Computed values

Calculations on Sc₅Sb₂ (scandium antimonide) (C2/c) with r²SCAN+rVV10 yield a Wulff-shape surface energy Σγ_hkl A_hkl/ΣA_hkl of 1.17 J/m2, a Wulff area fraction of the main facet family of 18 %, a Wulff shape flatness of 1.002, a Wulff shape elongation of 1.05, an equilibrium crystal shape (ECS) sphericity Ψ of 0.96 and a nanoparticle formation energy (size 5 nm) of -0.441 eV per atom. With the study of doping limits (r²SCAN+rVV10, against HSE06's band edges), we obtain for KDyZnSe3 (Cmcm) a p-type doping limit above the VBM of 0.05 eV, an n-type pinning energy below the CBM of 0.55 eV and a minimum of the electron and hole doping limits of 0.05 eV. Calculations on the (010) surface of Ni5B3 (Cmcm) (no spin) with r2SCAN yield a surface energy of 2.01 J/m2. With r2SCAN, we obtain for C40 VSi₂ an average formation energy E_f for a vacancy set of 2.15 eV.